[DFT-r2SCAN] D024 TiPd3 in P63/mmc, Mo substituting for Ti (site 2 of 2), 1 in 12: substitution energy = 3.2 eV
[DFT-r2SCAN] Ga1 Hf5 Sb3 in P6_3/mcm, No. 193, Sn on the Sb site, 1 in 12: substitution energy = 0.1 eV
[HSE06+D3(BJ)] LiScI4 in C2/m, Te substituting for I (next to 1 Li and 2 Sc), 1 in 24 (remark: doubtful: it includes the strain energy of another functional's geometry): substitution energy = 2.2 eV
[MACE-MPA-0 (machine-learned potential)] C2 La1 Li1 N4 in P2_1/m, No. 11, Cd on the Li site, 1 in 4: substitution energy = 2.9 eV
[DFT-PBEsol] Cu2ZnSnS4 in P-42c, Ge substituting for Sn, 1 in 4: substitution energy = 0.1 eV
[MACE-MPA-0 (machine-learned potential)] C1 Cr1 Mo2 N2 in P-6m2, No. 187, P on the N site, 1 in 8: substitution energy = 1.3 eV
[DFT-PBEsol] beryllium diphosphide in C2/c, No. 15, Cl on the Be site (site 2 of 2), 1 in 8 (remark: doubtful): substitution energy = 2.6 eV
[AM05] Ba6 Ni5 O15 in R32, No. 155, Au on the Ni site (site 2 of 3), 1 in 5 (remark: doubtful: it includes the strain energy of another functional's geometry): substitution energy = 3.5 eV
[DFT (LDA)] HfGa2-type TiAl2, Sb on the Ti site, 1 in 8 (remark: doubtful: it includes the strain energy of another functional's geometry): substitution energy = 2.6 eV
[r2SCAN+rVV10+SOC] Au1 Ga1 La6 in C2/m, No. 12, In on the Ga site, 1 in 4 (remark: doubtful: it includes the strain energy of another functional's geometry): substitution energy = 0.3 eV
[DFT-PBEsol] Al7 Ti3 in P-1, No. 2, Ga on the Al site (site 3 of 4), 1 in 21: substitution energy = -0.1 eV
[DFT-HSE06] Au4 Ga3 La2 Si1 in C222, No. 21, In on the Au site (site 1 of 3), 1 in 12: substitution energy = 0.2 eV